free-standing slab model of the anatase (I41/amd) TiO₂ (112) surface containing 6 cation layers, O → 2 Cl substitution, 1 per 29 Å² on each side by r²SCAN on r²SCAN+rVV10 geometries (remark: not checked against measurements; these methods wrongly put other TiO2 phases below rutile) -> energy relative to the bulk rutile (P42/mnm) phase and free HCl and H2O at 0 K 133.7 meV per cation, energy of the bulk counterpart above bulk rutile (P42/mnm) -42.5 meV per cation